- OH-terminated m-HfO<sub>2</sub>(-111) (terminal OH: 2.3 nm⁻², bridging OH: 2.3 nm⁻²), C atom (in C8H19HfO3; bonded to O and 3 C; one of 2 alike) of the adsorbed product of the step O-Hf(OtBu)3* + H2O → O-Hf(OH)(OtBu)2* + tBuOH (earlier: Hf(OtBu)4 binds at O-H and loses OtBu as tBuOH), adsorbate coverage of 0.76 per nm²: HSE06 ΔSCF on r²SCAN+rVV10 geometries (remark: not checked against measurements; the product may have lower forms) core-level C 1s binding-energy shift (relative to C bonded to O and 3 C in gaseous Hf(OtBu)4) 0.19 eV
- Si<sub>3</sub>N<sub>4</sub>(0001) (β phase, NH<sub>2</sub>: 6.0 nm⁻², NH: 6.0 nm⁻²), C atom (in a molecule with no bond to the surface; bonded to 3 H and C; one of 9 alike) of intact adsorbed Ta(NtBu)(NEt2)3, adsorbate coverage of 0.67 per nm²: HSE06 ΔSCF on r²SCAN+rVV10 geometries (remark: not checked against measurements) core-level C 1s binding-energy shift (relative to C bonded to 3 H and C in gaseous Ta(NtBu)(NEt2)3, a mean over 9 such atoms) -0.79 eV
- α-cristobalite SiO<sub>2</sub>(101) with 4.9 Q³ silanols/nm², C atom (in C12H29HfN3; bonded to H, N and C) of the adsorbed product of the step O-Hf(NEt2)3* + H → O-Hf(NEt2)2(NEtCHMe)* + H2 (earlier: Hf(NEt2)4 binds at O-H and loses NEt2 as HNEt2), adsorbate coverage of 0.61 per nm²: r²SCAN ΔSCF on r²SCAN+rVV10 geometries (remark: not checked against measurements; the product may have lower forms; about the mean of a spin-split line) core-level C 1s binding-energy shift (relative to C bonded to 2 H, N and C in gaseous Hf(NEt2)4, a mean over 8 such atoms) -0.76 eV, initial-state part of the C 1s shift (relative to C bonded to 2 H, N and C in gaseous Hf(NEt2)4, a mean over 8 such atoms) 0.50 eV, final-state (screening) part of the C 1s shift (relative to C bonded to 2 H, N and C in gaseous Hf(NEt2)4, a mean over 8 such atoms) -1.26 eV
- SiO2 on the polar faces of 4H-SiC, C atom (bonded to 4 Si at 1.86 to 1.93 Å; 2.1 Å from the defect's centre; 6.3 Å into the 4H-SiC from the interface at the Si face (0001) of 4H-SiC) at a Si vacancy (charge -2; 5.8 Å into the 4H-SiC from the interface at the Si face (0001) of 4H-SiC) in a stack: HSE06 ΔSCF (remark: atoms' shifts narrowly missed their lab check; one small model of the interface) core-level C 1s binding-energy shift (relative to the mean line inside the 4H-SiC without the defect) -1.29 eV
- hydroxylated anatase TiO<sub>2</sub> (001) facet with 4.7 singly coordinated OH groups per nm², C atom (in C2H5O; bonded to 3 H and C) of the adsorbed product of the step OH* + EtOH → OEt* + H2O, adsorbate coverage of 0.78 per nm²: PBEsol ΔSCF on r²SCAN+rVV10 geometries (remark: not checked against measurements; the real surface's full reconstruction is left out; the product may have lower forms) core-level C 1s binding-energy shift (relative to C bonded to 3 H and C in gaseous EtOH) -0.73 eV
- (0001) face of ruthenium with 25% of its hcp hollows filled by oxygen in a 2×2 superstructure, C atom (bonded to 3 H and C; C-C 1.52 Å) of intact adsorbed ZnEt2, adsorbate coverage of 0.57 per nm²: r²SCAN ΔSCF on r²SCAN+rVV10 geometries (remark: not checked against measurements; at best metastable, as a reacted form is lower) core-level C 1s binding-energy shift (relative to C bonded to 3 H and C in gaseous ZnEt2, after adding the adsorbate-free surface's work function) -1.26 eV, initial-state part of the C 1s shift (relative to C bonded to 3 H and C in gaseous ZnEt2, after adding the adsorbate-free surface's work function) 1.43 eV, final-state (screening) part of the C 1s shift (relative to C bonded to 3 H and C in gaseous ZnEt2, after adding the adsorbate-free surface's work function) -2.69 eV
- monoclinic ZrO<sub>2</sub>(-111) hydroxylated to 4.5 bridged OH groups/nm², C atom (bonded to 3 H and N; one of 6 alike) of intact adsorbed SiH(NMe2)3, adsorbate coverage of 0.75 per nm²: HSE06 ΔSCF on r²SCAN+rVV10 geometries (remark: not checked against measurements; a bond of the surface opens) core-level C 1s binding-energy shift (relative to C bonded to 3 H and N in gaseous SiH(NMe2)3) -0.56 eV
- bare Mo(110), C atom (bonded to 3 H and Al, and to Mo of the surface) of intact adsorbed AlMe2(OiPr), coverage 0.89 per nm²: PBEsol ΔSCF on r²SCAN+rVV10 geometries (remark: not checked against measurements; at best metastable, as a reacted form is lower) core-level C 1s binding-energy shift (relative to C bonded to 3 H and Al in gaseous AlMe2(OiPr), 1.95 Å from its heavy neighbour, after adding the adsorbate-free surface's work function) -1.39 eV